Computed values

Task: estimate the r2SCAN on HSE06 geometries result for a Re dopant on an Al site in wurtzite aluminium nitride (charge +2, spin 1, about C3v symmetry, nucleus: N with 4 Al at 1.87 to 1.90 Å, 3.72 Å from the atom with the most spin, mean of 6 alike) (remark: in a test radical the isotropic part was over 25% off the all-electron value).
Answer: a_iso(¹⁴N) 0.50 MHz and dipolar hyperfine coupling T of ¹⁴N (A∥ = A_iso + 2T) 0.12 MHz

Task: estimate the HSE06 on r2SCAN+rVV10 geometries result for (Ba,Ta)-codoped Hf₀.₅Zr₀.₅O₂ in the non-polar Pbcn phase, with Ba on 6.25% and Ta on 12.5% of cation sites (stress-free, one quasi-random Hf13Zr13Ta4Ba2O64 cell) (remark: not checked against measurements).
Answer: highest occupied level relative to that of the polar Pca2_1 phase, aligned at the anions -0.58 eV and E_CBM − E_CBM(polar Pca21 phase), aligned at the anions 0.09 eV

Task: estimate the harmonic transition-state theory on optB88-vdW//rev-vdW-DF2 result for the reaction SiI₂N(C(CH₃)(NCH₃))(CH₃)* → Me-amd* + SiI₂* on Ni/Si-terminated NiSi(010) (axes b < a < c) (Me-amd: N,N'-dimethylacetamidinate) (remark: the same calculation in rev-vdW-DF2 missed its lab check on barriers).
Answer: 200 °C forward rate constant, log10(k/s⁻¹) 3.3, 300 °C forward rate constant, log10(k/s⁻¹) 5.1, 400 °C forward rate constant, log10(k/s⁻¹) 6.3 and log10 of the reverse reaction rate per site in s⁻¹ at unit coverages and 300 °C -2.6

Q: What does RPBE ΔSCF on r2SCAN+rVV10 geometries give for a surface Ir atom (bonded to O and 9 Ir, and to Cl of the adsorbate; 1.2 Å below the adsorbate-free surface's top heavy atom) beside reacted SOCl2 (split into ClOS (on Ir and O) and Cl (on Ir)) on Ir(111), with a quarter layer of O in fcc hollows (2×2) (coverage 0.98 per nm²) (remark: other products may be lower)?
A: The Ir 4f7/2 core-level binding energy (CLBE, Fermi-level reference, aligned to one measured peak) is 60.70 eV and the iridium 4f7/2 core-electron binding energy shift (ΔCEBE) from the same level in the substrate is -0.11 eV.

Task: estimate the HSE06 result for a Sb–Se defect pair (Sb_Si–Se_Si) in diamond cubic elemental silicon (charge 0, spin 1/2, about C3v symmetry, nucleus: Si with 4 Si at 2.36 Å, 3.67 Å from the atom with the most spin, mean of 6 alike) (remark: probably depends on the cell's size).
Answer: Voronoi spin population of the atom 0.012 electrons, local s-channel spin population (PAW-sphere projection) 0.001 electrons, p contribution to the site's PAW-sphere spin magnetisation 0.001 electrons and d contribution to the site's PAW-sphere spin magnetisation 0.001 electrons

Q: What does HSE06 on r2SCAN geometries give for an O atom (bonded to 3 Ga; to 1 In and 2 Ga without the defect; 2.54 Å from the defect) at interstitial H (charge -1; as H on metal; nearest metals Ga at 1.8 Å, In at 1.9 Å, Ga at 3.1 Å, Ga at 3.3 Å and Ga at 3.3 Å) in amorphous In-Ga-Zn oxide (In:Ga:Zn = 1:3:2) (remark: such values missed their lab check; a learned potential made the glass; usually not the lowest form at this charge; includes a lasting rearrangement of the glass)?
A: The NQCC C_Q for ¹⁷O is 3.76 MHz.

Task: estimate the r2SCAN+rVV10 result for ClF₃ on θ-TaN(0001) with a full NH layer in place of the next N layer (coverage 1.12 per nm², reacted: split into F2Cl (unbound) and HF (with H from the surface, unbound), 1 Cl-F bond opened) (remark: an idealized termination).
Answer: ΔE_c,nl on adsorption (nonlocal dispersion term) -0.19 eV

Task: estimate the HSE06+D3(BJ) result for a single O vacancy near where noncrystalline Al₂O₃ meets the (001) face of SnO (1.5 Å into the amorphous Al2O3 from interface 2, at a site bonded to 3 Al) (remark: one site in one model; one charge is only metastable; this method missed its lab check).
Answer: vertical transition level relative to the valence band maximum of SnO, q = +1 → 0 0.58 eV, reorganization energy in the final charge state, q = +1 → 0 1.02 eV and mass-weighted atomic displacement on charge capture or emission, ΔQ (+1/0) 3.3 amu^½ Å

Q: What does r2SCAN ΔSCF on HSE06 geometries give for an In atom (bonded to 4 O at 2.03 to 2.22 Å; 2.9 Å from the defect's centre; 5.7 Å into the amorphous InGaZnO4 from the other interface) at an O vacancy with added Cl (charge +1; 6.4 Å into the amorphous InGaZnO4 from the interface) in a stack of amorphous SiO2 on amorphous InGaZnO4 (model 2) (remark: atoms' shifts narrowly missed their lab check; one small model of the interface; includes a wider rearrangement of the stack)?
A: The ΔBE(In 3d) vs. the interior mean of defect-free amorphous InGaZnO₄ is 0.27 eV.

Q: What does PBEsol (partly with r2SCAN force constants) + T-matrix and Boltzmann transport give for an Al dopant on a Zn site in cubic zinc monoselenide (charge +1, no free-carrier scattering, 1e20 defects/cm³) (remark: the same calculation in r2SCAN missed its lab check on dopants that give free carriers; the defect's scattering is probably a little low)?
A: The lattice thermal conductivity at 300 K with a boundary scattering length of 20 nm is 3.52 W/m·K, the lattice thermal conductivity at 300 K with a boundary scattering length of 100 nm is 6.96 W/m·K and the lattice thermal conductivity at 300 K with a boundary scattering length of 1000 nm is 12.3 W/m·K.

Q: What does HISS give for interstitial O near the interface of amorphous HfO2 on amorphous SiO2 (1.0 Å into the amorphous HfO2 from interface 2, bonded to 2 Hf + 1 O at charge +2, bonded to 2 Hf + 1 Si at charge -2) (remark: one site in one model; the defect moves or rebonds away from this site; the same calculation in HSE06 missed its lab check)?
A: The effective electron correlation energy, U_eff, of the defect in charge state +1 is -1.27 eV and the effective electron correlation energy, U_eff, of the defect in charge state 0 is 2.35 eV.

Q: What does RPBE give for a lone Cu ad-atom directly on IrO₂(110), with no layer in between (unreacted with the surface) (remark: the same calculation in r2SCAN+rVV10 missed its lab check; may include a change of the surface itself; the thin slab distorts)?
A: The binding energy relative to the free atom (positive = bound) is 2.37 eV.